DFT results

Mn2Ni9Sb (P4/mmm), neutral Sb_Mn center, 48 atoms/cell
functional: GAM
mean density of states in a window of roughly ±0.4 eV centred on EF: 0.823 states/eV per atom
electron spin polarization in an energy window around EF: -25.79 %
total spin moment per cell: 37.55 μB
maximum spin magnetic moment on a single atom: 3.595 μB

Ni4Zn3Ge(100) surface (I4/mmm), 7.7 Å thick
functional: PBEsol
mean density of states in a window of roughly ±0.2 eV centred on EF: 0.527 states/eV per atom

SnWMoS6, neutral Vac_S center (next to 1 Sn and 2 W) in a sheet, 27 atoms/cell
functional: LAK
electron affinity: 4.9 eV

CaLa5 (P4/mmm), (110) surface, 5.1 Å film
functional: HSEsol
remark: doubtful: it includes the strain energy of another functional's geometry
surface energy σ: 0.7 J/m2

W2Se3Te, S_Se center (site 1 of 3) in a sheet, x_S = 16.7%
functional: r2SCAN
remark: doubtful
E_vac − E_VBM: 5.4 eV

Mg6Ir2Ag (P-3m1)
functional: PBEsol
bulk modulus B0: 86 GPa

Co6NiCu5 (Pm)
functional: LDA
mean density of states in a window of roughly ±0.4 eV centred on EF: 1.109 states/eV per atom
electron spin polarization in an energy window around EF: -64.17 %
maximum spin magnetic moment on a single atom: 1.611 μB

LaSbP2(010) surface (Cm), 7.9 Å thick
functional: r2SCAN
mean nearest-neighbour (NN) spacing: 2.615 angstrom
film thickness t from the outermost nuclear positions: 6.631 angstrom

MgCd2STe2 (Cm)
functional: HSE06+SOC
theoretical width of the largest electronic gap close to EF: 1.520 eV
theoretical highest occupied to lowest unoccupied eigenvalue gap: 1.520 eV

Tl2MnCl2Br4(101) surface (I4/mmm), 11.4 Å thick
functional: r2SCAN+rVV10
E_vac − E_VBM: 6.8 eV

K2TaNbO6 (I4mm)
functional: PBEsol
ΔHf: -2.7 eV per atom

Cd2Hg2S3Te (Pm), neutral Hg_Te center, 32 atoms/cell
functional: r2SCAN
average displacement of first-nearest-neighbor atoms away from the defect site: -0.001 angstrom
greatest distance moved by any host atom: 0.800 angstrom

Ni7Au2 (P-31m), Cu substituting for Ni (next to 6 Au and 6 Ni), 1 in 21
functional: r2SCAN
mean density of states in a window of roughly ±0.4 eV centred on EF: 1.073 states/eV per atom
electron spin polarization in an energy window around EF: -69.34 %
total spin moment per cell: 14.84 μB
maximum spin magnetic moment on a single atom: 0.838 μB

TiMnSb (Pnma)
functional: r2SCAN
remark: doubtful
theoretical band gap: 0.0 eV

CaLi4P2 (C2/m)
functional: HSE06
theoretical band gap: 1.7 eV

TiPd8 (I4/mmm)
functional: MACE-MPA-0 (machine-learned potential)
cell volume per atom: 15 Å³/atom

Mg4IrNiIn2 (P-6m2), Al_Mg center (next to 3 In, 3 Ir, 4 Mg and 1 Ni), x_Al = 6.25%
functional: r2SCAN+rVV10
mean density of states in a window of roughly ±0.4 eV centred on EF: 0.429 states/eV per atom

Ga3Al10Zn2P6As9 (Cm), two widely spaced dopants
functional: PET-OMAD-S+D3(BJ) (machine-learned potential)
defect pairing energy (negative when pairing is favourable): 0.302 eV

β1-K2UF6
functional: PBEsol+SOC
remark: doubtful: the moment doesn't fit the electron count, so bands are partly filled on this k-mesh
maximum spin magnetic moment on a single atom: 1.565 μB
largest orbital moment magnitude on any atom: 2.898 μB

GeC (P2/m), sheet, 3 layers
functional: rVV10
mean nearest-neighbour (NN) spacing: 1.678 angstrom
thickness d from the bottommost to the topmost atom: 16.10 angstrom
avg. interlayer spacing: 6.340 angstrom

GeSiC (P1), neutral Vac_Ge center (site 1 of 4), 48-atom supercell, referenced to the pure elements
functional: PET-OMAD-S (machine-learned potential)
E_form: -0.6 eV

PdPtNi3GeSi3 (Pm)
functional: LDA
mean density of states in a window of roughly ±0.4 eV centred on EF: 0.362 states/eV per atom

U2Ni2In(100) surface (P4/mbm), 11.2 Å thick
functional: BEEF-vdW
remark: doubtful
vacuum work function: 3.5 eV

CaAuAl(10-10) surface (P-62m), 12.3 Å thick
functional: SOGGA
vacuum work function: 2.8 eV

HfPd8Al2 (Immm), (001) surface, 6.1 Å film
functional: PET-MAD-S 1.6 (machine-learned potential)
surface energy σ: 1.6 J/m2

Zn3Al (P4/mmm)
functional: AM05
mean density of states in a window of roughly ±0.4 eV centred on EF: 0.312 states/eV per atom

In2AsSb (P4/nmm), Si_As center, 1/8 substitution
functional: r2SCAN
mean density of states in a window of roughly ±0.4 eV centred on EF: 0.353 states/eV per atom

BaMgGaSn2(100) surface (I-4m2), 4.7 Å thick
functional: PBEsol
vacuum work function: 3.3 eV

Hf2NiCu3Ga2 (P3m1), neutral Cu_Ga center (next to 6 Cu), 32-atom supercell, referenced to the pure elements
functional: r2SCAN+rVV10
E_form: 1.0 eV

Au2BrI, sheet
functional: WC
theoretical width of the largest electronic gap close to EF: 1.913 eV
theoretical highest occupied to lowest unoccupied eigenvalue gap: 1.913 eV

BaMgAu2, (11-20) slab, film thickness ~14 Å, plane indexed on the ordered lattice, Cu replacing the outermost Au atoms
functional: HSE12
vacuum work function: 3.0 eV

Y2Ir3PtSi4 (C222), Sn_Si center (site 3 of 3), 1/12 substitution
functional: r2SCAN
mean density of states in a window of roughly ±0.4 eV centred on EF: 0.415 states/eV per atom